First-principles data

compound & system & theory & remark & log10 of the uptake rate on TiSi2(001) over that on SiO2 (250 °C) \\
\hline
clean (001) surface of C54-phase TiSi2 compared with an amorphous SiO2 surface bearing 4.1 OH/nm² & initial uptake of MoCl5 after the inhibitor bis(dimethylamino)dimethylsilane (100 Pa; a full layer wherever it stays), precursor gas at 10 Pa & transition-state theory on rev-vdW-DF2//r²SCAN+rVV10 (no better than guessing on published processes) & this method missed its lab check on sticking probabilities; first steps on ideal surfaces, not a film's selectivity; one patch of a glass that a learned potential made; the slab has a lower form; this approach missed its lab check on selectivity & 9.2 \\